Task: estimate the HSE06 result for LiNd₂RuO₆ [P2₁/c] (remark: 4f levels left out).
Answer: computed smallest valence-to-conduction band separation at the same k-point 2.66 eV and computed SOC-corrected band gap 2.55 eV

Task: estimate the diffusion Monte Carlo on cohesion (with LDA's fixed nodes, against r²SCAN+rVV10) result for AlSiTe [R3̄m].
Answer: DMC correction to E_coh -0.09 eV/atom